formula, space group, method, result
Fr₂Rh₃Se₄, Fmmm, r²SCAN+rVV10, d_NN(Rh–Se) 2.45 Å; d_NN(Fr–Se) 3.66 Å
Fr₂NaAcBr₆, Fm3̄m, r²SCAN+rVV10, V/N 39.6 Å^3/atom
NaCrGe₂O₆, C2/c, r²SCAN+U, site-resolved magnetic moment (Cr) 2.43 μ_B
LiBa₂Cu₃O₆, Fmmm, r2SCAN meta-GGA, hole effective mass along a 27 m_e
CaReN₂, P4/mmm, r2SCAN meta-GGA, interband contribution to ε_2 at 0.5 eV 15; interband contribution to ε_2 at 0.75 eV 7.3; interband contribution to ε_2 at 1 eV 8.2; interband contribution to ε_2 at 1.25 eV 9.4; interband contribution to ε_2 at 1.5 eV 5.7; interband contribution to ε_2 at 2 eV 14
Y₃ScSn₂C, Immm, r2SCAN meta-GGA, C44 35.5 GPa; C55 32.8 GPa; C66 63.5 GPa
V₂WIr₃, P4/mmm, r2SCAN meta-GGA, DOS at E_F 0.85 per eV per atom
CaTiS₃ (calcium titanium sulfide), P1, r2SCAN meta-GGA, computed band gap E_g 1.12 eV
Na₄Pm₃SmS₈, R3̄m, r2SCAN meta-GGA, E(VB) − E(VB−1) 0.00 eV
Na3SnSi3O9F, C2/m, r2SCAN meta-GGA, shear modulus 26.0 GPa; E-modulus 69.7 GPa; Poisson's ratio ν 0.34; mass density 3.23 g cm⁻³; bulk modulus B 71.0 GPa; Ranganathan–Ostoja-Starzewski anisotropy index 5.8
MnCo₂CuN, P4/mmm, r2SCAN meta-GGA, N 2p PDOS per atom integrated over occupied states 4.4; occupied N 2p band center relative to the Fermi level -6.78 eV
Cu₂PtSi, Immm, r2SCAN meta-GGA, DOS at E_F 0.26 per eV per atom